| crystal | space group | measured | theory | bulk modulus [GPa] |
|---|---|---|---|---|
| hexagonal Ta2N | P-31m | Ta2N (phase not stated): bulk modulus 360 GPa | DFT-r2SCAN | 302 |